* orthorhombic Li2CdSnS4 in Pmn21, No. 31, Ag_{Cd}: the study of a defect (r²SCAN, against HSE06's band edges, with one trapped carrier's self-interaction removed) defect formation energy at mid-gap under the most favorable growth conditions 0.42 eV
* Cu3PSe4 in Pmn21, Si on P's site: the study of a defect (r²SCAN, against HSE06's band edges) defect formation energy at mid-gap under the most favorable growth conditions -0.04 eV
* tetragonal Cu2BeSiTe4 in I-4, No. 82, H_{i}: the study of a defect (r²SCAN+rVV10, against HSE06's band edges) defect formation energy at mid-gap under the most favorable growth conditions 1.61 eV
* tetragonal ZnBeSe2 in I-42d, No. 122, P_{Se}: the study of a defect (r²SCAN, against HSE06's band edges, with one trapped carrier's self-interaction removed) defect formation energy at mid-gap under the most favorable growth conditions 0.11 eV
* BeTe in P63mc, interstitial H: the study of a defect (r²SCAN, against HSE06's band edges) defect formation energy at mid-gap under the most favorable growth conditions 1.79 eV
* monoclinic Cs3GeTe3 in C2/c, No. 15, H_{i}: the study of a defect (r²SCAN+rVV10, against HSE06's band edges) defect formation energy at mid-gap under the most favorable growth conditions 1.39 eV, formation energy of H_i⁺ at the VBM 0.44 eV
* monoclinic CuHgZnAlTe4 in Pc, No. 7, H_{i}: the study of a defect (r²SCAN+rVV10, against HSE06's band edges) defect formation energy at mid-gap under the most favorable growth conditions 1.72 eV
* Sn5Ge3O12 in R-3, N on O's site: the study of a defect (r²SCAN+rVV10, against HSE06's band edges, with one trapped carrier's self-interaction removed) defect formation energy at mid-gap under the most favorable growth conditions 1.49 eV
* trigonal boron monoselenide in P-3m1, No. 164, H_{i}: the study of a defect (r²SCAN+rVV10, against HSE06's band edges) defect formation energy at mid-gap under the most favorable growth conditions 2.75 eV
* trigonal CuGeSbI3 in P-3m1, No. 164, H_{i}: the study of a defect (r²SCAN+rVV10, against HSE06's band edges) defect formation energy at mid-gap under the most favorable growth conditions 1.28 eV
* Ba4Zn4Ge19 in R3c, P on Ge's site: the study of a defect (r²SCAN, against HSE06's band edges) defect formation energy at mid-gap under the most favorable growth conditions 0.22 eV
* cubic Ca15GeSe6S10 in Im-3m, No. 229, P_{S}: the study of a defect (r²SCAN+rVV10, against HSE06's band edges, with one trapped carrier's self-interaction removed) defect formation energy at mid-gap under the most favorable growth conditions 2.15 eV
* orthorhombic MgZnS2 in Pna21, No. 33, P_{S}: the study of a defect (r²SCAN, against HSE06's band edges) defect formation energy at mid-gap under the most favorable growth conditions 1.27 eV
* ZnAlPSe in R3m, Si on P's site: the study of a defect (r²SCAN, against HSE06's band edges, with one trapped carrier's self-interaction removed) defect formation energy at mid-gap under the most favorable growth conditions 0.95 eV
* orthorhombic beryllium silicon nitride in Pna21, No. 33, F_{i}: the study of a defect (r²SCAN, against HSE06's band edges) defect formation energy at mid-gap under the most favorable growth conditions 6.06 eV, E_f(F_i) at E_F = E_VBM + E_g/2 with μ_F at its elemental value 1.77 eV
* orthorhombic InGaTe2 in Pnnm, No. 58, H_{i}: the study of a defect (r²SCAN+rVV10, against HSE06's band edges) defect formation energy at mid-gap under the most favorable growth conditions 1.56 eV